Calculated properties

Calculations on the gas-phase protolysis Ti(CH₃CH(CH₃)O)4 + HCOOH → Ti(CH₃CH(CH₃)O)3(HCOO) + CH₃CH(CH₃)OH with transition-state theory with Eckart tunneling on PBE0-D3(BJ)//ωB97X-D3(BJ) (remark: the same calculation in ωB97M-V missed its lab check on rates; overstated, as the saddle lies below the reactants) yield a log10 of the rate constant in cm³ molecule⁻¹ s⁻¹ (100 °C, high-pressure limit) of -9.5, a log10 of the rate constant in cm³ molecule⁻¹ s⁻¹ (200 °C, high-pressure limit) of -9.5, a log10 of the rate constant in cm³ molecule⁻¹ s⁻¹ (300 °C, high-pressure limit) of -10.0 and a log10 of the rate constant in cm³ molecule⁻¹ s⁻¹ (400 °C, high-pressure limit) of -10.7. Calculations on the gas-phase ligand exchange TaH3Cp2 + AlCl3 → TaH2Cp2Cl + AlHCl2 with transition-state theory with Eckart tunneling on PBE0-D3(BJ)//ωB97X-D3(BJ) (remark: not checked against measurements; overstated, as the saddle lies below the reactants; the pair may be trapped as a complex) yield a log10 of the rate constant in cm³ molecule⁻¹ s⁻¹ (100 °C, high-pressure limit) of -17.5, a log10 of the rate constant in cm³ molecule⁻¹ s⁻¹ (200 °C, high-pressure limit) of -15.8, a log10 of the rate constant in cm³ molecule⁻¹ s⁻¹ (300 °C, high-pressure limit) of -15.3 and a log10 of the rate constant in cm³ molecule⁻¹ s⁻¹ (400 °C, high-pressure limit) of -15.3. Calculations on the gas-phase reaction W(CH₃O)Br₄ + CH₃OH → W(CH₃O)₂Br₃ + HBr with transition-state theory with Eckart tunneling on ωB97M-V//ωB97X-D3(BJ) (remark: this method missed its lab check on rates; overstated, as the saddle lies below the reactants; strong spin-orbit coupling is left out) yield a log10 of the rate constant in cm³ molecule⁻¹ s⁻¹ (100 °C, high-pressure limit) of -12.8, a log10 of the rate constant in cm³ molecule⁻¹ s⁻¹ (200 °C, high-pressure limit) of -13.3, a log10 of the rate constant in cm³ molecule⁻¹ s⁻¹ (300 °C, high-pressure limit) of -13.6 and a log10 of the rate constant in cm³ molecule⁻¹ s⁻¹ (400 °C, high-pressure limit) of -13.7. With transition-state theory with Eckart tunneling on ωB97M-V//ωB97X-D3(BJ), we obtain for O + Ta(CH₃O)₅ → OH + Ta(CH₃O)₄(HCHO) (abstraction, gas phase) (remark: not checked against measurements; overstated, as the saddle lies below the reactants) a log10 of the rate constant in cm³ molecule⁻¹ s⁻¹ (100 °C, high-pressure limit) of -9.3, a log10 of the rate constant in cm³ molecule⁻¹ s⁻¹ (200 °C, high-pressure limit) of -9.5, a log10 of the rate constant in cm³ molecule⁻¹ s⁻¹ (300 °C, high-pressure limit) of -9.9 and a log10 of the rate constant in cm³ molecule⁻¹ s⁻¹ (400 °C, high-pressure limit) of -10.2. Calculations on the gas-phase reaction BBr₂I + HI → BBrI₂ + HBr with transition-state theory with Eckart tunneling on PW6B95-D3(BJ)//ωB97X-D3(BJ) (remark: the same calculation in ωB97M-V missed its lab check on rates) yield a log10 of the rate constant in cm³ molecule⁻¹ s⁻¹ (100 °C, high-pressure limit) of -25.2, a log10 of the rate constant in cm³ molecule⁻¹ s⁻¹ (200 °C, high-pressure limit) of -22.7, a log10 of the rate constant in cm³ molecule⁻¹ s⁻¹ (300 °C, high-pressure limit) of -21.0 and a log10 of the rate constant in cm³ molecule⁻¹ s⁻¹ (400 °C, high-pressure limit) of -19.8. Calculations on the gas-phase ligand exchange SiH₂I₂ + Si(CH₃)₃(N(CH₃)₂) → SiH₂IN(CH₃)₂ + SiI(CH₃)₃ with transition-state theory with Eckart tunneling on PBE0-D3(BJ)//ωB97X-D3(BJ) (remark: not checked against measurements) yield a log10 of the rate constant in cm³ molecule⁻¹ s⁻¹ (100 °C, high-pressure limit) of -29.6, a log10 of the rate constant in cm³ molecule⁻¹ s⁻¹ (200 °C, high-pressure limit) of -26.9, a log10 of the rate constant in cm³ molecule⁻¹ s⁻¹ (300 °C, high-pressure limit) of -25.2 and a log10 of the rate constant in cm³ molecule⁻¹ s⁻¹ (400 °C, high-pressure limit) of -23.9. With transition-state theory with Eckart tunneling on ωB97M-V//ωB97X-D3(BJ), we obtain for the gas-phase protolysis MoCp2Cl2 + HI → MoCpCl2I + CpH (remark: this method missed its lab check on rates; needs a change of spin, so may be far slower) a log10 of the rate constant in cm³ molecule⁻¹ s⁻¹ (100 °C, triplet path, high-pressure limit) of -34.8, a log10 of the rate constant in cm³ molecule⁻¹ s⁻¹ (200 °C, triplet path, high-pressure limit) of -30.3, a log10 of the rate constant in cm³ molecule⁻¹ s⁻¹ (300 °C, triplet path, high-pressure limit) of -27.3 and a log10 of the rate constant in cm³ molecule⁻¹ s⁻¹ (400 °C, triplet path, high-pressure limit) of -25.2. Calculations on the gas-phase oxidative-addition pathway from CuI + CH₄ to CuH(CH₃)I with transition-state theory with Eckart tunneling on PW6B95-D3(BJ)//ωB97X-D3(BJ) (remark: the same calculation in ωB97M-V missed its lab check on rates; needs a change of spin, so may be far slower; may be far slower at low pressure; a path in another spin may be far faster) yield a log10 of the rate constant in cm³ molecule⁻¹ s⁻¹ (100 °C, triplet path, high-pressure limit) of -58.7, a log10 of the rate constant in cm³ molecule⁻¹ s⁻¹ (200 °C, triplet path, high-pressure limit) of -48.5, a log10 of the rate constant in cm³ molecule⁻¹ s⁻¹ (300 °C, triplet path, high-pressure limit) of -41.8 and a log10 of the rate constant in cm³ molecule⁻¹ s⁻¹ (400 °C, triplet path, high-pressure limit) of -37.0. Calculations on the gas-phase oxidative addition Rh(CH2CHCH2)(CO) + H2S → RhH(CH2CHCH2)(SH)(CO) with transition-state theory with Eckart tunneling on r²SCAN-D4//ωB97X-D3(BJ) (remark: the same calculation in ωB97M-V missed its lab check on rates; in ωB97M-V at 300 °C it's limited by collisions, so only an upper bound; part of the path wasn't followed, so the barrier may be higher; overstated, as the saddle lies below the reactants; may be far slower at low pressure) yield a log10 of the rate constant in cm³ molecule⁻¹ s⁻¹ (100 °C, high-pressure limit) of -9.4, a log10 of the rate constant in cm³ molecule⁻¹ s⁻¹ (200 °C, high-pressure limit) of -9.3, a log10 of the rate constant in cm³ molecule⁻¹ s⁻¹ (300 °C, high-pressure limit) of -9.3 and a log10 of the rate constant in cm³ molecule⁻¹ s⁻¹ (400 °C, high-pressure limit) of -9.3. Calculations on the gas-phase reaction SiI(OCH₃)₃ + HI → SiI₂(OCH₃)₂ + CH₃OH with transition-state theory with Eckart tunneling on r²SCAN-D4//ωB97X-D3(BJ) (remark: the same calculation in ωB97M-V missed its lab check on rates) yield a log10 of the rate constant in cm³ molecule⁻¹ s⁻¹ (100 °C, high-pressure limit) of -25.7, a log10 of the rate constant in cm³ molecule⁻¹ s⁻¹ (200 °C, high-pressure limit) of -23.2, a log10 of the rate constant in cm³ molecule⁻¹ s⁻¹ (300 °C, high-pressure limit) of -21.6 and a log10 of the rate constant in cm³ molecule⁻¹ s⁻¹ (400 °C, high-pressure limit) of -20.4. Calculations on the gas-phase ligand exchange ZrHF3 + SiH4 → ZrH2F2 + SiH3F with transition-state theory with Eckart tunneling on PBE0-D3(BJ)//ωB97X-D3(BJ) (remark: not checked against measurements) yield a log10 of the rate constant in cm³ molecule⁻¹ s⁻¹ (100 °C, high-pressure limit) of -26.7, a log10 of the rate constant in cm³ molecule⁻¹ s⁻¹ (200 °C, high-pressure limit) of -23.9, a log10 of the rate constant in cm³ molecule⁻¹ s⁻¹ (300 °C, high-pressure limit) of -22.0 and a log10 of the rate constant in cm³ molecule⁻¹ s⁻¹ (400 °C, high-pressure limit) of -20.7. With transition-state theory with Eckart tunneling on PW6B95-D3(BJ)//ωB97X-D3(BJ), we obtain for the gas-phase ligand exchange Ru(Me-amd)2(CO)2 + SiH(CH3)3 → RuH(Me-amd)(CO)2 + Si(CH3)3(N(C(CH3)(NCH3))(CH3)) (Me-amd: N,N'-dimethylacetamidinate) (remark: not checked against measurements; part of the path wasn't followed, so the barrier may be higher) a log10 of the rate constant in cm³ molecule⁻¹ s⁻¹ (100 °C, high-pressure limit) of -30.7, a log10 of the rate constant in cm³ molecule⁻¹ s⁻¹ (200 °C, high-pressure limit) of -27.9, a log10 of the rate constant in cm³ molecule⁻¹ s⁻¹ (300 °C, high-pressure limit) of -26.0 and a log10 of the rate constant in cm³ molecule⁻¹ s⁻¹ (400 °C, high-pressure limit) of -24.6.